1. Co2AlSi2 (P-3m1), Ru substituting for Al, 1 in 6: HSE06 density of electronic states g(E) within roughly 0.4 eV on either side of the Fermi level 0.231 states/eV per atom, DOS spin polarization near EF -8.98 %, net μ_spin per cell 3.628 μ_B, max. atomic spin moment ms 1.548 μ_B